Computed values

r2SCAN meta-GGA predicts that tetragonal Ga<sub>2</sub>PAs in P-4m2, no. 115 (remark: without LO-TO splitting) has a top optical phonon of 366 cm⁻¹.